MACE-MPA-0 (machine-learned potential) predicts that RhAl2 (space group P4/mmm) has an atomic volume of 16.8 Å3/atom. GFN1-xTB (tight binding) predicts that SnSi11 (space group C222) (-1.6% biaxial strain in the (001) plane) has an atomic volume of 16.8 Å3/atom.